crystal & system & method & remark & quadrupole coupling C_Q of ¹⁷O [MHz] & field-gradient asymmetry η \\
\hline
a-InGaZnO₄ (low density, 5.53 g/cc) & O atom (neighbours Zn at 1.93 Å (which has 4 O), In at 2.05 Å (4 O), In at 2.21 Å (5 O), In at 2.59 Å (5 O); 3.42 Å from the defect) at an O vacancy holding one H (charge +1; as H on metal; the missing O was bonded to 2 In and 1 Ga; nearest metals In at 2.1 Å, In at 2.2 Å, Ga at 2.9 Å, Zn at 3.8 Å and Zn at 4.1 Å) & r²SCAN & such values missed their lab check; a learned potential made the glass & 4.06 & 0.19 \\